[DFT-r2SCAN] InGeSb (space group P63mc): average volume per atom = 26.5 Å³ per atom
[PET-OMat-S (machine-learned potential)] Fe5B2Si (space group #140), at 6 GPa: average volume per atom = 9.4 Å³ per atom
[DFT-PBEsol] AlCsTe2 (space group #71), at 8 GPa: average volume per atom = 29.8 Å³ per atom
[DFT-PBEsol] NiCo (space group #51), at 20 GPa: average volume per atom = 9.7 Å³ per atom
[DFT-r2SCAN] AuTa4C2As (space group #187), -1.6% (0001) biaxial strain: average volume per atom = 14.3 Å³ per atom
[DFT-PBEsol] Cd2Pd5Cu (space group #139): average volume per atom = 15.2 Å³ per atom
[DFT-r2SCAN] Sn2Mo3Cr3 (space group #148): average volume per atom = 15.1 Å³ per atom
[SevenNet-l3i5 (machine-learned potential)] ZrVCN (space group #160): average volume per atom = 10.7 Å³ per atom